Compound	Case	Functional	Remark	Result
gaseous YMe3	name: trimethylyttrium	PBE0-D3(BJ)//ωB97X-D3(BJ)	not checked against measurements	vertical ionisation energy (VIE) 8.18 eV; IP_ad 7.67 eV; E(neutral) − E(anion) with both at the neutral equilibrium geometry 0.69 eV; adiabatic electron affinity 0.79 eV; VDE of the anion 0.86 eV
β-Si$_3$N$_4$(0001) surface with 6.0 NH$_2$/nm² and 6.0 NH/nm²	reaction N-TaCl4* + NH3 → N-TaCl3(NH2)* + HCl (co-reactant's ligand exchange; following N-H* + TaCl5 → N-TaCl4* + HCl; the grafted Ta is bonded to one N of the surface; one surface proton has also moved), 1.50 nm² surface cell	transition-state theory on HSE06-D3(BJ)//r2SCAN+rVV10	r2SCAN+rVV10 missed its lab check on barriers; the products lie above the transition state; the saddle may be that of another motion	log10 of the reaction rate per free site in s⁻¹ from the gas at 1 Torr and 200 °C -2.1; log10 of the reaction rate per free site in s⁻¹ from the gas at 1 Torr and 300 °C -1.5; log10 of the reaction rate per free site in s⁻¹ from the gas at 1 Torr and 400 °C -1.0; log10 of the rate constant in s⁻¹ from the adsorbed state at 100 °C -3.2; log10 of the rate constant in s⁻¹ from the adsorbed state at 200 °C 0.0; log10 of the rate constant in s⁻¹ from the adsorbed state at 300 °C 2.0
a-InGaZnO$_4$ at a low density of 5.24 g/cm³	Zn atom (neighbours O at 1.88, 1.90 and 1.91 Å; nearest metal Zn at 2.79 Å; 2.65 Å from the defect) at an O vacancy (charge +2; the missing O was bonded to 1 In, 1 Ga and 1 Zn; nearest metals In at 2.2 Å, Zn at 2.7 Å, Ga at 2.8 Å, Zn at 3.0 Å and Zn at 3.2 Å)	LAK ΔSCF on r2SCAN geometries	not checked against measurements; a learned potential made the glass; without the cell's charged background, about 0.2 eV higher per unit of positive charge	zinc 2p core-level binding energy minus its mean value in the film without defects 0.24 eV
β-Ga$_2$O$_3$:Ge (C2/m, [Ge] = 9.5×10²⁰ cm⁻³, on 2.5% of Ga sites)	charge-neutral periodic doping, site bonded to 4 oxygen atoms, cell fixed to the undoped r2SCAN lattice, dopant site symmetry m, no spin-orbit interaction	HSE06 on r2SCAN geometries	not checked against measurements	calculated undoped host band gap 4.151 eV